First-principles data

crystal & symmetry & functional & average electron effective mass [mₑ] \\
\hline
AsSeCl & P3m1, no. 156 & rev-vdW-DF2 & 0.28 \\
LiCuAl$_2$S$_4$ & I$\bar{4}$, no. 82 & DFT (r2SCAN) & 0.42 \\
MgCd$_3$Zn$_2$Se$_6$ & P3m1, no. 156 & DFT (r2SCAN) & 0.13 \\
Li$_2$Lu$_2$STe$_3$ & C2, no. 5 & DFT (r2SCAN) & 0.77 \\
BaPbTe2 & R3m & DFT (PBEsol) & 0.22 \\
KAlSe$_2$ & C2, no. 5 & DFT (PBEsol) & 0.30 \\
Sc$_5$InGaN$_7$ & R3m, no. 160 & DFT (PBEsol) & 0.42 \\
K$_3$Na$_3$H$_4$F$_2$ & Cm, no. 8 & hybrid DFT (HSE06) & 0.63 \\